At the PBEsol level, As at the Σ19 (116)[1-10] symmetric tilt grain boundary in bcc Mo (one solute atom per 0.61 nm²) (remark: the same calculation in r2SCAN missed its lab check) shows a minimum segregation energy over all sites, relative to a substitutional site in bulk Mo (negative if bound) of -1.72 eV.